Simulation summary

Within transition-state theory on optB88-vdW//r2SCAN+rVV10, the reaction [C2H3O2]* + HfCl4 → Cl* + [C2H3O2]HfCl3 at a full inhibitor layer of acetic acid (bound by AcOH + OH* → C2H3O2* + H2O; 3.4 per nm²) on a-SiO2 with a surface OH coverage of 4.1 per nm² (1.45 nm² surface unit cell, gas-phase pressure of 10 Pa) (remark: not checked against measurements; an unconfirmed saddle; one patch of a glass that a learned potential made; the slab has a lower form; with estimated vibrations) is found to have a log10(k/s⁻¹) from the adsorbed state at 250 °C of 0.5.